Calculated properties

Task: estimate the r²SCAN+U result for KUSi2O7 (P4/mbm).
Answer: largest spin moment within a sphere 0.89 μB and best other order less best altermagnet -8.6 meV per magnetic atom

Task: estimate the r²SCAN result for TaCr2B6 (P6/mmm).
Answer: largest spin moment within a sphere 2.15 μB

Q: What does r²SCAN give for Na2ScPaSe4 (P2/m)?
A: The largest spin moment within a sphere is 1.17 μB.

Q: What does r²SCAN+rVV10 give for CsCeHgTe3 (Cmcm)?
A: The largest spin moment within a sphere is 1.05 μB and the best other order less best altermagnet is -0.8 meV per magnetic atom.

Q: What does r²SCAN give for Zr2FePd9 (P4/mmm)?
A: The largest spin moment within a sphere is 3.66 μB.

Q: What does r²SCAN give for ordered Hf0.5Zr0.5Mn2 (P6_3mc)?
A: The largest spin moment within a sphere is 3.30 μB and the best other order less best altermagnet is -175 meV per magnetic atom.

Task: estimate the r²SCAN+U result for TlRa2LaCu2O7 (Pmm2).
Answer: largest spin moment within a sphere 0.57 μB and best other order less best altermagnet -162 meV per magnetic atom

Task: estimate the r²SCAN result for Na2Ti2As2O (I4/mmm).
Answer: largest spin moment within a sphere 0.49 μB and best other order less best altermagnet -32 meV per magnetic atom